Calculated properties

LAK + Landauer transport run on interstitial C at the 52.2° Σ75 asymmetric GB in bcc Mo with (3 -4 0)/(2 -11 10) planes, site 133 of 140, sorted from most to least stable with an ML potential, 0.67 solute atoms nm⁻² (remark: the same calculation in r2SCAN missed its lab check on pure metals' clean boundaries) finished: specific resistance added to the clean boundary's = 0.019 fΩ m², specific resistance = 1.02 fΩ m², mean electron reflection probability (incident from the (3 -4 0) grain) = 54.0 %, mean electron reflection probability (incident from the (2 -11 10) grain) = 53.3 %, Landauer conductance per area = 0.5270 ×10¹⁵ S/m²
PBEsol + Landauer transport run on P at the (11-23)[1-100] symmetric tilt grain boundary in hcp Ru, substituting for Ru, 1.21 solute atoms per nm² (remark: the same calculation in r2SCAN missed its lab check on pure metals' clean boundaries; may not be converged) finished: specific resistance added to the clean boundary's = 0.031 fΩ m², specific resistance = 0.678 fΩ m², mean electron reflection probability = 54.0 %, Landauer conductance per area = 0.7957 ×10¹⁵ S/m²
LAK + Landauer transport run on grain-boundary Al in fcc Cu (Σ13 symmetric tilt, plane (320), axis [001]), replacing Cu, 1.45 solute atoms per nm² (remark: the same calculation in r2SCAN missed its lab check on pure metals' clean boundaries; may not be converged) finished: specific resistance added to the clean boundary's = 0.002 fΩ m², specific resistance = 0.122 fΩ m², mean electron reflection probability = 12.4 %, Landauer conductance per area = 1.017 ×10¹⁵ S/m²
PBEsol + Landauer transport run on Mg substituting for Ni at the Σ3 (112)[1-10] symmetric tilt grain boundary in CsCl-type NiAl, 1.24 solute atoms per nm² (remark: the same calculation in r2SCAN missed its lab check on pure metals' clean boundaries; may not be converged) finished: specific resistance added to the clean boundary's = 0.035 fΩ m², specific resistance = 0.315 fΩ m², mean electron reflection probability = 24.9 %, Landauer conductance per area = 0.7893 ×10¹⁵ S/m²
PBEsol + Landauer transport run on S-decorated Σ5 (310)[001] symmetric tilt GB in face-centred cubic Ir, interstitial site, solute coverage 1.07 atoms/nm² (remark: the same calculation in r2SCAN missed its lab check on pure metals' clean boundaries; may not be converged) finished: specific resistance added to the clean boundary's = -0.022 fΩ m², specific resistance = 0.762 fΩ m², mean electron reflection probability = 61.1 %, Landauer conductance per area = 0.8011 ×10¹⁵ S/m²
LAK + Landauer transport run on Co substituting for Sc at the Σ5 (210)[001] symmetric tilt grain boundary in L12 Al3Sc, 2.68 solute atoms per nm² (remark: the same calculation in r2SCAN missed its lab check on pure metals' clean boundaries; may not be converged) finished: specific resistance added to the clean boundary's = 1.1 fΩ m², specific resistance = 2.66 fΩ m², mean electron reflection probability = 60.4 %, Landauer conductance per area = 0.2272 ×10¹⁵ S/m²
PBEsol + Landauer transport run on S substituting for Ru at the Σ3 (112)[1-10] symmetric tilt grain boundary in CsCl-type RuAl, areal solute density 2.29 atoms/nm² (remark: the same calculation in r2SCAN missed its lab check on pure metals' clean boundaries; may not be converged) finished: specific resistance added to the clean boundary's = 0.553 fΩ m², specific resistance = 1.18 fΩ m², mean electron reflection probability = 61.6 %, Landauer conductance per area = 0.5246 ×10¹⁵ S/m²
r2SCAN + Landauer transport run on B at the Σ3(111)[1-10] coherent twin boundary in fcc Rh, interstitial site, solute coverage 5.33 atoms/nm² (remark: this method missed its lab check on pure metals' clean boundaries; the solute hardly binds there; the solute's site lies off the boundary plane; may not be converged) finished: specific resistance added to the clean boundary's = 0.131 fΩ m², specific resistance = 0.205 fΩ m², mean electron reflection probability = 31.2 %, Landauer conductance per area = 1.523 ×10¹⁵ S/m²